Calculations on Mg₃ZnO₄ (space group P-43m) with HSE06+BSE yield a refractive index at 589 nm with excitons of 1.892.
Calculations on Ag2CoSnS4 (space group I-42m) (-1.6% biaxial strain in the (100) plane) with PBEsol+SOC yield a largest spin moment on one atom of 2.173 μB and a largest orbital moment on one atom, in size of 0.209 μB.
Calculations on SrZnAl2O5 (space group C2) with DD-PBE0 yield a calculated smallest direct gap of 5.917 eV.
Calculations on CaCoPtO6 (space group P312) (on the lattice of CaIrPtO6) with PET-OMat-S (machine-learned potential) (remark: without LO-TO splitting) yield a highest zone-center phonon frequency of 588 cm-1.
With PBEsol, we obtain for Zr₂Cu₂GeSiSb₂ (space group P-4m2) (remark: without LO-TO splitting) a highest zone-center phonon frequency of 292 cm-1.
Calculations on HfTi₄NbN₆ (space group P4/mmm) with HISS yield a calculated band gap of 0.00 eV.
With PBEsol, we obtain for Cs₂MoOCl₅ (space group I4mm) an elastic constant C33 of 18.74 GPa, an elastic constant C44 of 7.29 GPa, a largest spin moment on one atom of 0.443 μB, a Poisson's ratio (Hill average) of 0.272, a longitudinal speed of sound in a polycrystal of 2.321 km/s and a transverse speed of sound in a polycrystal of 1.298 km/s.
With HSE06+D3(BJ), we obtain for SrBi₂O₄ (space group R-3m) (under uniaxial strain of +4.5% in the [11-20] direction, other dimensions fixed) a lowest optical phonon at the zone centre (negative if imaginary) of 43.61 cm⁻¹.
Calculations on Pd₃In (space group P6₃/mmc) with r2SCAN yield a volume of 16.0 Å³/atom.
Calculations on ZnIn₄P₄Se (space group R3m) with MACE-MPA-0 (machine-learned potential) yield a volume of 26.2 Å³/atom.
Calculations on TaCu₃Zn₂ (space group P4/mmm) with PBEsol yield a lowest optical phonon at the zone centre (negative if imaginary) of 94.14 cm⁻¹, a resistivity from phonons at 300 K (in the basal plane) of 8.364 μΩ cm, a resistivity from phonons at 300 K (along c) of 18.98 μΩ cm, an electron-phonon coupling constant λ of 0.357 and an electrons' mean free path at 300 K of 10.04 nm.
Calculations on K2HfCl2I4 (space group C2/m) (+1.2% uniaxial strain along [001]) with G0W0+BSE yield a binding energy of the lowest direct exciton of 1.017 eV, an energy of the lowest bright exciton of 3.528 eV and a refractive index at 589 nm with excitons of 1.970.
With AM05, we obtain for Ti₃S₃Se₂Te (space group R3) ([0001] axis strained uniaxially by +1.2%) a density of states within about 0.2 eV of the Fermi level of 0.341 states/eV per atom.
With PET-MAD-S 1.6 (machine-learned potential), we obtain for BaPdAlIn (space group R3m) (with the lattice vectors of BaPdZnIn) a lowest optical phonon at the zone centre (negative if imaginary) of 77.11 cm⁻¹.
Calculations on Ba₃Pd₃Zn₃CdSi₂ (space group Cm) with r2SCAN yield a lowest optical phonon at the zone centre (negative if imaginary) of 41.32 cm⁻¹.
With r2SCAN, we obtain for Ta₄Mo (space group R-3m) a lattice constant a of 4.620 Å, a lattice constant c of 14.19 Å, a density of 15.57 g/cm³, a mean distance to the nearest neighbour of 2.776 Å, a shortest distance from Ta to its first shell of neighbours of 2.750 Å and a longest distance from Ta to its first shell of neighbours of 3.245 Å.
With r2SCAN, we obtain for Ag₂SnTe₃ (space group Imm2) a density of 5.908 g/cm³, a mean distance to the nearest neighbour of 2.767 Å, a lattice constant a of 4.588 Å, a lattice constant b of 13.60 Å, a lattice constant c of 6.462 Å and a mean distance from the Sn site to its 4 nearest neighbours of 2.821 Å.
With PBEsol, we obtain for Cs₂TlInF₆ (space group Fm-3m) a volume of 20.9 Å³/atom.
Calculations on Ti₄Mo₃Ir (space group Pmmm) with PBEsol yield a lowest optical phonon at the zone centre (negative if imaginary) of 93.00 cm⁻¹, an electron-phonon coupling constant λ of 0.791 and an electrons' mean free path at 300 K of 3.463 nm.
Calculations on CuAuSb₄ (space group Fdd2) with SevenNet-0 (machine-learned potential) (remark: doubtful: it relaxed to a cell whose proportions differ from the given one's by over 8%) yield a formation energy of -0.01 eV/atom.
With PBEsol, we obtain for LaBiRuAlO₆ (space group R3) (at 12 GPa) a density of states within about 0.2 eV of the Fermi level of 0.423 states/eV per atom, a spin polarisation near the Fermi level of -79.01 % and a largest spin moment on one atom of 0.586 μB.
With PBEsol, we obtain for K₂AuH₅ (space group I4mm) a formation energy of -0.21 eV/atom.
With PBEsol, we obtain for Eu₂Cu₂In (space group Immm) a formation energy of -0.30 eV/atom.
Calculations on CsRbLi2Br4 (space group Amm2) with HSE06 yield a volume of 33.7 Å³/atom.